1. YBi3Cr4O12 (space group No. 6): r2SCAN+U 11 component of the elastic stiffness tensor in Voigt notation 307 GPa, 12 component of the elastic stiffness tensor in Voigt notation 129 GPa, 13 component of the elastic stiffness tensor in Voigt notation 158 GPa, 22 component of the elastic stiffness tensor in Voigt notation 335 GPa, 23 component of the elastic stiffness tensor in Voigt notation 125 GPa, 33 component of the elastic stiffness tensor in Voigt notation 284 GPa